[r2SCAN+rVV10] Cu2MgIn2S5 in C2221, (111) surface (remark: may be polar): surface energy = 0.75 J/m²
[r2SCAN+rVV10] CuGa3(NO2)4(NO3)16(20-1) surface in C2 (remark: may be polar): surface energy = 0.30 J/m²